Q: What does DFT-LDA give for TiIr$_{2}$ (space group Cmmm) (remark: doubtful: it includes the strain energy of another functional's geometry)?
A: The formation energy is -0.8 eV atom⁻¹.